Computed values

Q: What does HSE06+D3(BJ)//r2SCAN+rVV10 give for a single Ir adatom on bare Ge(100), with buckled dimers (p(2×2)) (including any reaction with the surface) (remark: the same calculation in r2SCAN+rVV10 missed its lab check; may include a change of the surface itself; an atom lies within the surface; it reacts with the surface, and a lower structure may well be missing)?
A: The atomic binding energy to the surface, referenced to the atom in vacuum (positive if bound) is 6.33 eV.

Q: What does HSE06+D3(BJ)//r2SCAN+rVV10 give for a single Mg adatom on Si(111), with one CH3 on each top Si atom (unreacted with the surface) (remark: the same calculation in r2SCAN+rVV10 missed its lab check)?
A: The atomic binding energy to the surface, referenced to the atom in vacuum (positive if bound) is 0.22 eV.

Q: What does DFT (PBEsol) give for a niobium adatom on silver (111) (non-reacted adsorption configuration) (remark: the same calculation in r2SCAN+rVV10 missed its lab check; the program warned about an electronic state)?
A: The atomic binding energy to the surface, referenced to the atom in vacuum (positive if bound) is 3.09 eV.

Task: estimate the rev-vdW-DF2 result for a single Sn adatom on α-cristobalite SiO2(101) with 2.4 OSiMe3 and 2.4 OH per nm² (unreacted with the surface) (remark: the same calculation in r2SCAN+rVV10 missed its lab check; an atom lies within the surface; the program warned about an electronic state).
Answer: atomic binding energy to the surface, referenced to the atom in vacuum (positive if bound) 0.61 eV

Task: estimate the rev-vdW-DF2 result for the Pt adatom on single-layer 1T-PtSe2 (non-reacted adsorption configuration) (remark: the same calculation in r2SCAN+rVV10 missed its lab check; rests on an intact structure that is metastable against reacting with the surface; the program warned about an electronic state).
Answer: atomic binding energy to the surface, referenced to the atom in vacuum (positive if bound) 3.22 eV

Q: What does r2SCAN+rVV10 give for the Au adatom on single-layer 1T-SnS2 (non-reacted adsorption configuration) (remark: this method missed its lab check; rests on an intact structure that is metastable against reacting with the surface)?
A: The atomic binding energy to the surface, referenced to the atom in vacuum (positive if bound) is 1.53 eV.